DFT results

YGaN$_{2}$ [P$\bar{4}$m2], at 7.5 GPa; r2SCAN; lattice constant a 3.420 Å; unit cell dimension c 4.770 Å; mass per unit volume 5.553 g/cc; average nearest-neighbor distance 2.038 Å; min. Ga–1NN distance 1.986 Å; distance from Ga to its farthest first-shell neighbor 1.986 Å
W2VN3 [P-6m2]; PBEsol; wavenumber of the lowest-lying optical phonon at the Brillouin zone centre (negative if imaginary) 106.3 cm⁻¹; c-axis ρ$_{e}$-ph at 300 K 19.89 micro-ohm cm; electron-phonon coupling parameter 0.755; conduction-electron mean free path at 300 K 3.875 nm